- Ga6N5P [Cm]: r2SCAN lattice constant a 17.18 Å, lattice constant b 3.285 Å, lattice constant c 5.375 Å
- Mg2TiGeO6 [R3], Ga substituting for Ge, 1 in 4: PBE lattice constant a 5.070 Å, lattice constant c 13.98 Å, mean distance from the doped site to its 6 nearest neighbours 2.030 Å, change in volume per atom 0.712 %